Simulation summary

Ag₃Si₂ in R-3m, no. 166; SevenNet-l3i5 (machine-learned potential); incompressibility 84 GPa
Ca₂MgO₃ in P-3m1, no. 164; rigid-ion Morse (force field); incompressibility 130 GPa
SnGeSeTe in P4mm; DFT (PBEsol); incompressibility 45 GPa
CaRhSi in P4/nmm; HSE06 hybrid DFT; incompressibility 54 GPa